Computed values

an extra C atom in amorphous Ti35Al15N50, mean over cells, without zero-point energy by r2SCAN (remark: not checked against measurements; the glass itself settled at a saddle, which makes this unsure; an unconverged hop may be higher; for H in metallic glasses such barriers are mostly above the measured ones; a learned potential made the glass) => activation energy for carbon permeation per atom, relative to diamond 2.85 eV
single He atom inserted into amorphous WN, mean of the supercells, without zero-point correction by RPBE on rescaled r²SCAN geometries (remark: not checked against measurements; for H in metallic glasses such barriers are mostly above the measured ones; a learned potential made the glass) => activation energy for helium permeation per atom, relative to the gas 3.83 eV, diffusion barrier 2.88 eV
single H atom inserted into amorphous Cu60Zr40, single cell, highest saddle of the easiest percolating path, neighbours Cu 1.62, Zr 1.97, Zr 1.98, Zr 2.46 Å, no ZPE by RPBE on rescaled r²SCAN geometries (remark: the same calculation in r2SCAN missed its lab check on diffusion barriers; for H in metallic glasses such barriers are mostly above the measured ones; a learned potential made the glass) => permeation activation energy (per atom, referenced to gas-phase H2) 0.09 eV, diffusion barrier 0.75 eV
an extra C atom in amorphous Ta75Si25, in one cell, at the highest saddle of the easiest endless path, with nearby atoms Ta 2.02, Ta 2.05, Ta 2.11, Ta 2.30, Ta 2.33 Å away, without zero-point energy by RPBE on rescaled r²SCAN geometries (remark: not checked against measurements; for H in metallic glasses such barriers are mostly above the measured ones; a learned potential made the glass) => activation energy for carbon permeation per atom, relative to diamond 0.56 eV
an extra H atom in amorphous W4N, in one cell, at the highest saddle of the easiest endless path, with nearby atoms W 1.85, W 1.87, W 1.88 Å away, without zero-point energy by RPBE on rescaled r²SCAN geometries (remark: not checked against measurements; for H in metallic glasses such barriers are mostly above the measured ones; a learned potential made the glass) => permeation activation energy (per atom, referenced to gas-phase H2) 0.69 eV, diffusion barrier 0.79 eV
an extra Cl atom in amorphous Al60Ti40, in one cell, at the highest saddle of the easiest endless path, with nearby atoms Al 2.24, Ti 2.35, Ti 2.42 Å away, without zero-point energy by r2SCAN (remark: not checked against measurements; for H in metallic glasses such barriers are mostly above the measured ones; a learned potential made the glass) => permeation activation energy (per atom, referenced to gas-phase Cl2) 1.41 eV
single Br atom inserted into amorphous Ta2N, in one cell, at the highest saddle of the easiest endless path, with nearby atoms Ta 2.42, Ta 2.43, Ta 2.56, N 2.66, Ta 2.67, N 2.72, N 2.73, Ta 2.76, Ta 2.95 Å away, without zero-point energy by RPBE on rescaled r²SCAN geometries (remark: not checked against measurements; an unconverged hop may be higher; for H in metallic glasses such barriers are mostly above the measured ones; a learned potential made the glass) => permeation activation energy (per atom, referenced to gas-phase Br2) 5.18 eV
single B atom inserted into amorphous Ti37Al27C36, in one cell, at the highest saddle of the easiest endless path, with nearby atoms Al 2.06, Al 2.10, Ti 2.20, Al 2.31 Å away, without zero-point energy by PBEsol on rescaled r²SCAN geometries (remark: not checked against measurements; for H in metallic glasses such barriers are mostly above the measured ones; a learned potential made the glass) => activation energy of permeation per atom, relative to α-rhombohedral B 1.48 eV
single Ar atom inserted into amorphous Ta4N5, in one cell, at the highest saddle of the easiest endless path, with nearby atoms Ta 2.41, N 2.42, N 2.46, N 2.46, Ta 2.47, N 2.49, N 2.60, N 2.65, Ta 2.79, Ta 2.85, Ta 2.88, Ta 3.06 Å away, without zero-point energy by r2SCAN (remark: not checked against measurements; a cell of the glass isn't fully settled; the settled glass's own saddles weren't calculated, which makes the barrier unsure; for H in metallic glasses such barriers are mostly above the measured ones; a learned potential made the glass) => activation energy for argon permeation per atom, relative to the gas 8.50 eV
single F atom inserted into amorphous Ir45Ta55, in one cell, highest saddle point of the easiest endless diffusion path, with Ta neighbours at 2.06, 2.07, 2.10 and 2.43 Å, ZPE neglected by PBEsol on rescaled r²SCAN geometries (remark: not checked against measurements; the search's rougher settings may have chosen the wrong site or path; an unconverged hop may be higher; for H in metallic glasses such barriers are mostly above the measured ones; a learned potential made the glass) => permeation activation energy (per atom, referenced to gas-phase F2) -0.53 eV
single F atom inserted into amorphous Ti42C17N41, one amorphous cell, bottleneck saddle of the minimum-barrier percolation path, Ti 1.97 Å, Ti 2.23 Å, N 2.37 Å nearby, zero-point energy excluded by r2SCAN (remark: not checked against measurements; for H in metallic glasses such barriers are mostly above the measured ones; a learned potential made the glass) => permeation activation energy (per atom, referenced to gas-phase F2) -1.95 eV, diffusion barrier 2.61 eV
single F atom inserted into amorphous Ru72B28, in one cell, at the highest saddle of the easiest endless path, with nearby atoms Ru 2.05, B 2.18, Ru 2.23, Ru 2.26, Ru 2.27, Ru 2.48 Å away, without zero-point energy by r2SCAN (remark: not checked against measurements; for H in metallic glasses such barriers are mostly above the measured ones; a learned potential made the glass) => permeation activation energy (per atom, referenced to gas-phase F2) 1.32 eV
an extra Cl atom in amorphous Ta50N32O18, mean over cells, without zero-point energy by r2SCAN (remark: not checked against measurements; a cell of the glass isn't fully settled; the settled glass's own saddles weren't calculated, which makes the barrier unsure; an unconverged hop may be higher; leaves out a cell with no converged saddle; for H in metallic glasses such barriers are mostly above the measured ones; a learned potential made the glass) => permeation activation energy (per atom, referenced to gas-phase Cl2) 3.19 eV
an extra C atom in amorphous MoN, in one cell, at the highest saddle of the easiest endless path, with nearby atoms Mo 1.91, N 1.95, Mo 2.07, Mo 2.22 Å away, without zero-point energy by PBEsol on rescaled r²SCAN geometries (remark: not checked against measurements; the glass itself settled at a saddle, which makes this unsure; for H in metallic glasses such barriers are mostly above the measured ones; a learned potential made the glass) => activation energy for carbon permeation per atom, relative to diamond 2.63 eV, diffusion barrier 2.83 eV
single F atom inserted into amorphous Ti37Al27C36, in one cell, at the highest saddle of the easiest endless path, with nearby atoms Al 1.73, Ti 2.01, Al 2.54 Å away, without zero-point energy by PBEsol on rescaled r²SCAN geometries (remark: not checked against measurements; a cell of the glass isn't fully settled; the settled glass's own saddles weren't calculated, which makes the barrier unsure; for H in metallic glasses such barriers are mostly above the measured ones; a learned potential made the glass) => permeation activation energy (per atom, referenced to gas-phase F2) -2.18 eV
single H atom inserted into amorphous Ti42C17N41, in one cell, at the highest saddle of the easiest endless path, with nearby atoms C 1.43, C 1.52, Ti 1.87, Ti 1.95 Å away, without zero-point energy by r2SCAN (remark: not checked against measurements; for H in metallic glasses such barriers are mostly above the measured ones; a learned potential made the glass) => permeation activation energy (per atom, referenced to gas-phase H2) 1.24 eV, diffusion barrier 1.78 eV
single O atom inserted into amorphous Ru50Ti50, in one cell, at the highest saddle of the easiest endless path, with nearby atoms Ti 1.91, Ti 1.96, Ti 2.04, Ru 2.13 Å away, without zero-point energy by RPBE on rescaled r²SCAN geometries (remark: not checked against measurements; for H in metallic glasses such barriers are mostly above the measured ones; a learned potential made the glass) => permeation activation energy EP per atom relative to O2 gas in its triplet state -2.31 eV, diffusion barrier 1.40 eV
single B atom inserted into amorphous W2N, in one cell, at the highest saddle of the easiest endless path, with nearby atoms W 2.05, W 2.12, W 2.14, W 2.17, W 2.21 Å away, without zero-point energy by RPBE on rescaled r²SCAN geometries (remark: not checked against measurements; for H in metallic glasses such barriers are mostly above the measured ones; a learned potential made the glass) => activation energy of permeation per atom, relative to α-rhombohedral B 1.23 eV, diffusion barrier 3.24 eV
single F atom inserted into amorphous WN, in one cell, at the highest saddle of the easiest endless path, with nearby atoms W 1.99, W 2.13, W 2.14, N 2.26, N 2.27 Å away, without zero-point energy by PBEsol on rescaled r²SCAN geometries (remark: not checked against measurements; a cell of the glass isn't fully settled; the settled glass's own saddles weren't calculated, which makes the barrier unsure; for H in metallic glasses such barriers are mostly above the measured ones; a learned potential made the glass) => permeation activation energy (per atom, referenced to gas-phase F2) -0.03 eV
single Cl atom inserted into amorphous W64B20N16, mean of the supercells, without zero-point correction by RPBE on rescaled r²SCAN geometries (remark: not checked against measurements; an unconverged hop may be higher; leaves out a cell with no converged saddle; for H in metallic glasses such barriers are mostly above the measured ones; a learned potential made the glass) => permeation activation energy (per atom, referenced to gas-phase Cl2) 5.36 eV
single Cl atom inserted into amorphous Ir45Ta55, one periodic cell, bottleneck saddle of the easiest infinite path, local environment Ir (2.27 Å), Ta (2.31, 2.34, 2.40, 2.49, 2.90 Å), ZPE-uncorrected by RPBE on rescaled r²SCAN geometries (remark: not checked against measurements; for H in metallic glasses such barriers are mostly above the measured ones; a learned potential made the glass) => permeation activation energy (per atom, referenced to gas-phase Cl2) 3.75 eV
an extra C atom in amorphous Ti35Si22N43, in one cell, at the highest saddle of the easiest endless path, with nearby atoms Si 1.87, Ti 1.97, Ti 1.98 Å away, without zero-point energy by RPBE on rescaled r²SCAN geometries (remark: not checked against measurements; a cell of the glass isn't fully settled; the settled glass's own saddles weren't calculated, which makes the barrier unsure; for H in metallic glasses such barriers are mostly above the measured ones; a learned potential made the glass) => activation energy for carbon permeation per atom, relative to diamond 2.14 eV
single O atom inserted into amorphous TaB2, in one cell, at the highest saddle of the easiest endless path, with nearby atoms Ta 1.98, Ta 2.00, Ta 2.04, B 2.07, B 2.10 Å away, without zero-point energy by RPBE on rescaled r²SCAN geometries (remark: not checked against measurements; a saddle's energy may be too low, if the glass itself settled; for H in metallic glasses such barriers are mostly above the measured ones; a learned potential made the glass) => permeation activation energy EP per atom relative to O2 gas in its triplet state 0.93 eV